MACE-MPA-0 (machine-learned potential) run on HfRu4V3 [P4/mmm] finished: lowest Γ-point phonon frequency excluding acoustic modes (imaginary reported as negative) = 88.17 cm⁻¹
MS-PBEl run on Sb2ZnZr [Amm2] (remark: doubtful: it includes the strain energy of another functional's geometry) finished: ΔEf = -0.40 eV per atom
HSE06 run on I4PbRb2 [C2/m] (remark: without LO-TO splitting) finished: ω_max(Γ) = 95 cm⁻¹
LDA run on GaIn2Zr [I4/mmm], at 1.5 GPa (remark: without LO-TO splitting) finished: ω_max(Γ) = 200 cm⁻¹